Crystal & Space group & System & Method & Remark & Result \\
\hline
gas-phase ion-pair formation e⁻ + ZnEt2(AsH3) → ZnEt(AsH3)⁺ + C2H5⁻ + e⁻ & - & - & ωB97M-V//ωB97X-D3(BJ) & not checked against measurements & reaction threshold energy from thermochemistry at 0 K 8.51 eV \\
amorphous SiO2 with 4.1 OH per nm² & - & tricarbonyl(cycloheptatriene)molybdenum adsorbed on a full inhibitor layer of trimethoxy(propyl)silane (bound by Si(nPr)(OMe)3 + H* → SiC5H13O2* + CH4O; 2.8 per nm²), less one molecule per cell,, 1.45 nm² cell & rev-vdW-DF2//r2SCAN+rVV10 & not checked against measurements; one patch of a glass that a learned potential made; the slab has a lower form & adsorption energy of the intact molecule, negative when bound -0.87 eV \\
BN & F$\bar{4}$3m & C-for-N substitution (CN), charge +1, atom: B with 3 N at 1.51 Å and 1 C at 1.85 Å, 1.8 Å from the defect & DFT-r2SCAN & - & net Bader charge on B in the ground state 2.06 e \\
silver bismuth oxide (Ag$_{2}$BiO$_{3}$) & Pnna & r2SCAN structure, axes a < b < c & PBEsol + Boltzmann transport with a constant mean free path & not checked against measurements; its Fermi surface is small, so slight doping could change this greatly & orbital MR (B ⊥ I, Bλ = 100 T nm, three-axis average) 5.3 %; orbital MR (B ⊥ I, Bλ = 1000 T nm, three-axis average) 140 %; longitudinal orbital MR ratio [ρ(B) − ρ(0)]/ρ(0) at Bℓ = 100 T nm, three-axis mean 3.2 %; longitudinal orbital MR ratio [ρ(B) − ρ(0)]/ρ(0) at Bℓ = 1000 T nm, three-axis mean 39 % \\
reaction hfac* + HI* → Hhfac* + I* on Ir(111) & - & Hhfac: hexafluoroacetylacetone (enol), hfac: hexafluoroacetylacetonate & rev-vdW-DF2 & this method missed its lab check & E$_{TS}$ − E$_{IS}$, with the reactants adsorbed separately as the initial state 0.01 eV \\
SiH$_{2}$I$_{2}$* dissociation to SiHI$_{2}$* + H* on Si-terminated PtSi(011) (cell axes ordered b < a < c) & - & - & r2SCAN+rVV10//rev-vdW-DF2 & the same calculation in rev-vdW-DF2 missed its lab check; the barrier may be too low, as DFT didn't follow the whole path & forward barrier E$_{a}$,fwd, referenced to the adsorbed reactant 0.34 eV; saddle-point energy with respect to the gaseous reactant -0.30 eV \\
Si(001)-(2×1):Br surface, apart from the reacting sites & - & reaction SiH2Cl2(g) → SiHCl2* + H* (dissociative adsorption) at the two atoms of one dimer (bare Si and bare Si), 2.36 nm² cell & transition-state theory on r2SCAN+rVV10 & this method missed its lab check on barriers & lg(r/s⁻¹) per free surface site, gas → TS, 1 Torr, 400 °C 2.5; lg(r/s⁻¹) per free surface site, gas → TS, 1 Torr, 600 °C 2.2; lg(r/s⁻¹) per free surface site, gas → TS, 1 Torr, 800 °C 2.1; lg(r/s⁻¹) per free surface site, gas → TS, 1 Torr, 1000 °C 2.0; lg(k/s⁻¹), adsorbed state → TS, at 400 °C 9.6; lg(k/s⁻¹), adsorbed state → TS, at 600 °C 10.2 \\
4H-SiC (0001) surface with the remaining sites H-covered & - & reaction SiH2(g) → SiH2* (addition to dangling bonds; one Si atom bonds to the bare site) at a bare Si atom, a neighbouring Si bears H, 0.98 nm² cell & HSE06-D3(BJ)//r2SCAN+rVV10 & not checked against measurements; a structure isn't fully relaxed & reaction energy relative to the separated reactants -2.98 eV \\